DFT results

1. GaInSrZn₂ [I4mm]: GGA-PBEsol bulk modulus K 55 GPa
2. BiTaTi₂ [P4/mmm]: PET-OMAD-S (machine-learned potential) bulk modulus K 113 GPa
3. Y2S2Te [Immm]: GGA-PBEsol bulk modulus K 50 GPa
4. CoNi₂Ru [P-6m2]: MACE-MPA-0 (machine-learned potential) bulk modulus K 222 GPa
5. Sn5BiSe6 [C2/m]: PET-OMat-S (machine-learned potential) bulk modulus K 46 GPa
6. Zn8InGa3Mg4 [P-1]: PET-OMAD-S (machine-learned potential) bulk modulus K 50 GPa
7. Mo₆Ta [R-3m]: PET-MAD-S 1.6 (machine-learned potential) bulk modulus K 175 GPa
8. GeSi₄Sn [I-4m2]: GGA-PBEsol bulk modulus K 77 GPa
9. CaPd4Ga6 [P-6m2]: HSE06 bulk modulus K 104 GPa
10. IrNiY₂ [P2₁/m]: GGA-PBEsol bulk modulus K 99 GPa
11. C₃SiTiW [P3m1]: PET-OMat-S (machine-learned potential) bulk modulus K 191 GPa
12. AsS₂Se₃Zr₄ [C2/m]: SevenNet-0 (machine-learned potential) bulk modulus K 56 GPa
13. Al₂Ru₃Ti [P4/mmm]: SevenNet-l3i5 (machine-learned potential) bulk modulus K 234 GPa
14. Ti2SnS4Te2 [Cm]: rVV10 bulk modulus K 30 GPa
15. Cu₃SSe₃Ta [R3m]: GGA-PBEsol bulk modulus K 41 GPa
16. CrMnO₈Ti₂ [Cm]: PET-OMat-S (machine-learned potential) bulk modulus K 164 GPa